Simulation summary

1. monoclinic CuPd3Cr [No. 15]: r2SCAN average QTAIM atomic volume of Cr 10.7 Å3, average QTAIM atomic volume of Pd 16.2 Å3, average QTAIM atomic volume of Cu 11.7 Å3
2. La2Zn2In [Cmmm]: r2SCAN average QTAIM atomic volume of La 25.1 Å3, average QTAIM atomic volume of Zn 22.6 Å3, average QTAIM atomic volume of In 34.0 Å3
3. tetragonal Rh2CrO6 [No. 136]: r2SCAN average QTAIM atomic volume of Cr 6.9 Å3, average QTAIM atomic volume of Rh 10.6 Å3, average QTAIM atomic volume of O 10.4 Å3
4. Be3(PO4)2 [C2/c]: r2SCAN average QTAIM atomic volume of Be 1.4 Å3, average QTAIM atomic volume of P 2.7 Å3, average QTAIM atomic volume of O 14.5 Å3
5. triclinic Ti3CaSr2O9 [No. 1]: r2SCAN average QTAIM atomic volume of Sr 15.2 Å3, average QTAIM atomic volume of Ca 11.8 Å3, average QTAIM atomic volume of Ti 6.7 Å3, average QTAIM atomic volume of O 12.6 Å3
6. hexagonal ZnCu2La [No. 194]: r2SCAN average QTAIM atomic volume of La 24.4 Å3, average QTAIM atomic volume of Cu 17.5 Å3, average QTAIM atomic volume of Zn 17.8 Å3
7. Pd4Se [Fdd2]: r2SCAN average QTAIM atomic volume of Pd 16.1 Å3, average QTAIM atomic volume of Se 15.3 Å3
8. orthorhombic YCa3Se4 [No. 65]: r2SCAN+rVV10 average QTAIM atomic volume of Ca 13.7 Å3, average QTAIM atomic volume of Y 16.1 Å3, average QTAIM atomic volume of Se 35.7 Å3
9. zeta-Zn13Fe: r2SCAN average QTAIM atomic volume of Fe 12.3 Å3, average QTAIM atomic volume of Zn 14.2 Å3
10. triclinic AlYBa2Se5 [No. 2]: r2SCAN+rVV10 average QTAIM atomic volume of Ba 27.1 Å3, average QTAIM atomic volume of Y 15.5 Å3, average QTAIM atomic volume of Al 5.8 Å3, average QTAIM atomic volume of Se 37.4 Å3
11. CaScZn2 [P4/mmm]: r2SCAN average QTAIM atomic volume of Ca 13.8 Å3, average QTAIM atomic volume of Sc 13.8 Å3, average QTAIM atomic volume of Zn 28.0 Å3
12. tetragonal AgZr2La [No. 99]: r2SCAN average QTAIM atomic volume of La 27.2 Å3, average QTAIM atomic volume of Zr 22.9 Å3, average QTAIM atomic volume of Ag 25.6 Å3
13. orthorhombic Zn2CuMg3 [No. 63]: r2SCAN average QTAIM atomic volume of Mg 8.2 Å3, average QTAIM atomic volume of Cu 30.1 Å3, average QTAIM atomic volume of Zn 23.4 Å3
14. triclinic Ga3InRh [No. 1]: r2SCAN average QTAIM atomic volume of Rh 19.4 Å3, average QTAIM atomic volume of In 22.8 Å3, average QTAIM atomic volume of Ga 18.2 Å3
15. tetragonal Ir3NiLa2Si4 [No. 115]: r2SCAN average QTAIM atomic volume of La 19.4 Å3, average QTAIM atomic volume of Ni 14.0 Å3, average QTAIM atomic volume of Ir 23.7 Å3, average QTAIM atomic volume of Si 12.5 Å3
16. Pt3Ga2Bi [Cmcm]: r2SCAN average QTAIM atomic volume of Pt 21.6 Å3, average QTAIM atomic volume of Ga 13.1 Å3, average QTAIM atomic volume of Bi 21.5 Å3
17. Heusler GaTiNi2: r2SCAN average QTAIM atomic volume of Ni 13.5 Å3, average QTAIM atomic volume of Ti 9.4 Å3, average QTAIM atomic volume of Ga 13.2 Å3
18. tetragonal AlRh3Sc2 [No. 123]: r2SCAN average QTAIM atomic volume of Sc 9.8 Å3, average QTAIM atomic volume of Rh 22.1 Å3, average QTAIM atomic volume of Al 6.5 Å3
19. C15H20N4 [C2/m]: r2SCAN+rVV10 average QTAIM atomic volume of C 7.5 Å3, average QTAIM atomic volume of H 6.0 Å3, average QTAIM atomic volume of N 13.2 Å3
20. monoclinic Ga2TeS2 [No. 9]: r2SCAN average QTAIM atomic volume of Ga 14.3 Å3, average QTAIM atomic volume of Te 39.5 Å3, average QTAIM atomic volume of S 28.7 Å3
21. Pd3PtIn2 [Cmmm]: r2SCAN average QTAIM atomic volume of Pd 16.8 Å3, average QTAIM atomic volume of Pt 18.9 Å3, average QTAIM atomic volume of In 15.1 Å3
22. tetragonal UOTe [No. 129]: r2SCAN average QTAIM atomic volume of U 18.6 Å3, average QTAIM atomic volume of O 11.3 Å3, average QTAIM atomic volume of Te 32.2 Å3
23. LaAuOSe [P21]: r2SCAN+rVV10 average QTAIM atomic volume of La 19.5 Å3, average QTAIM atomic volume of Au 25.4 Å3, average QTAIM atomic volume of O 13.7 Å3, average QTAIM atomic volume of Se 29.1 Å3
24. Sr2NiPd4Sb3 [P-4m2]: r2SCAN average QTAIM atomic volume of Sr 19.0 Å3, average QTAIM atomic volume of Ni 16.6 Å3, average QTAIM atomic volume of Pd 22.3 Å3, average QTAIM atomic volume of Sb 25.6 Å3